Simulation summary

FeTbH3 (space group Pm-3m) by GGA-PBE (remark: 4f moments left out) -> maximum local magnetic moment 1.46 μ_B, μ0M 0.00 T, unsigned degree of spin polarisation at EF 0.0 %, energetic preference for ferromagnetism over the lowest-lying alternative ordering -107 meV per magnetic atom
Cr3K2F9 (space group Cm) by r²SCAN+U -> maximum local magnetic moment 3.06 μ_B, μ0M 0.64 T
Fe2Mn2La4O11 (space group P1) by r²SCAN -> maximum local magnetic moment 3.55 μ_B, μ0M 0.00 T, unsigned degree of spin polarisation at EF 0.0 %, energetic preference for ferromagnetism over the lowest-lying alternative ordering -53 meV per magnetic atom
Rb2Ag2F13 (space group C2) by r²SCAN -> maximum local magnetic moment 0.79 μ_B, μ0M 0.04 T, energetic preference for ferromagnetism over the lowest-lying alternative ordering 0.0 meV per magnetic atom